Crystal & Space group & System & Method & Remark & Result \\
\hline
amorphous InGaZnO4 & - & In atom (neighbours O at 2.09, 2.10, 2.12, 2.17 and 2.50 Å; nearest metal In at 3.18 Å; 2.4 Å from the defect) at an O vacancy (charge +2; the missing O was bonded to 3 In and 1 Zn; nearest metals In at 2.1 Å, Zn at 2.2 Å, In at 2.4 Å, In at 2.9 Å and Ga at 3.0 Å) & r²SCAN ΔSCF & not checked against measurements; a learned potential made the glass; without the cell's charged background, about 0.2 eV higher per unit of positive charge & core-level In 3d binding-energy shift (relative to its element's mean in the defect-free film) 0.48 eV \\
monoclinic O2Zr & P2_1/c, #14 & O vacancy defect, charge -1, spin 1/2, on the O site with 4 Zr at a mean 2.21 Å, about C1 symmetry, nucleus: Zr with 6 O at 2.11 to 2.22 Å, 3.31 Å from the atom with the most spin & DD-PBE0 on HSE06 geometries & hardly checked against measurements for such a metal; much of the isotropic part may be the PAW potential's error; the isotropic part is numerically unsure by about 3 MHz; the orbital term is left out, and may be large; the isotropic part lacks core polarization & isotropic ⁹¹Zr hyperfine coupling a 27.6 MHz \\